Simulation summary

With r²SCAN, we obtain for V_O with added Cl near the a-SiO₂/a-InGaZnO₄ interface (model 2) (1.2 Å into the a-InGaZnO₄ from interface 1) (remark: one site in one model; the defect moves or rebonds away from this site; a nearby site is lower; a lower structure may be missing; not checked against measurements) a reaction energy for defect passivation using Cl₂ molecules as source or sink of atoms, Fermi level at the middle of the amorphous InGaZnO₄ band gap (exothermic negative) of -1.93 eV and an energy change on passivation from HCl, evolving 1/2 H₂, with the Fermi level at midgap of amorphous InGaZnO₄ (exothermic < 0) of -0.96 eV. Calculations on an O vacancy with added Cl near the interface of amorphous HfO2 on amorphous In2O3 (1.0 Å into the amorphous HfO2 from interface 1) with r²SCAN (remark: one site in one model; a lower structure may be missing; not checked against measurements) yield a reaction energy for defect passivation using Cl₂ molecules as source or sink of atoms, Fermi level at the middle of the amorphous In₂O₃ band gap (exothermic negative) of -0.97 eV and an energy change on passivation from HCl, evolving 1/2 H₂, with the Fermi level at midgap of amorphous In₂O₃ (exothermic < 0) of 0.00 eV.